At the SevenNet-l3i5 (machine-learned potential) level, an Au_Mg center in Mg2CdS2Se in #36 (on 1 of 12 sublattice sites) shows a substitutional energy of 3.34 eV.
At the HSE level, an Au_Fe center in LiLa2FeO6 in #148 (on 1 of 4 sublattice sites) (remark: not the ground state) shows a substitutional energy of 4.82 eV.
According to LDA, In substituting for Al in Ag4Zn2Al in Cmmm (1 in 4) (remark: doubtful: it includes the strain energy of another functional's geometry) has a substitutional energy of 0.41 eV.
At the GGA-PBEsol level, an O_N center (site 4 of 6) in Hf3Ta2NbN6 in #156 (on 1 of 24 sublattice sites) shows a substitutional energy of -0.82 eV.
According to GGA-PBEsol, a Mo_Ni center in L10 NiPt in #123 (on 1 of 16 sublattice sites) has a substitutional energy of -0.93 eV.
According to HSE, a S_O center (next to 3 Ge) in ordered Ge0.5Si0.5O2 in #47 (on 1 of 32 sublattice sites) (remark: doubtful: it includes the strain energy of another functional's geometry) has a substitutional energy of 7.04 eV.
According to LAK, a Bi_Zr center (4-fold site) in ordered Zr0.75Ti0.25O2 in #42 (on 1 of 6 sublattice sites) (remark: doubtful: it includes the strain energy of another functional's geometry) has a substitutional energy of 8.71 eV.
According to PET-OMat-S (machine-learned potential), In substituting for Ga (4-fold site) in Sr2Zn4Ga3Ge in C222 (1 in 9) has a substitutional energy of 0.19 eV.
At the SevenNet-0 (machine-learned potential) level, a Co_Ti center in 1T-titanium(IV) sulfide (on 1 of 9 sublattice sites) (remark: doubtful: it includes the strain energy of another functional's geometry) shows a substitutional energy of 3.35 eV.
According to BEEF-vdW, Ga substituting for Al in Ca2PdAl3 in R-3m (1 in 12) (remark: doubtful: it includes the strain energy of another functional's geometry) has a substitutional energy of -0.12 eV.
At the MS-B86bl level, a Pt_Cu center in MgHfCu4 in #216 (on 1 of 16 sublattice sites) (remark: doubtful: it includes the strain energy of another functional's geometry) shows a substitutional energy of -1.45 eV.
According to GGA-PBEsol, In substituting for Al in Ti3AlB4 in Pmmm (1 in 4) has a substitutional energy of 0.96 eV.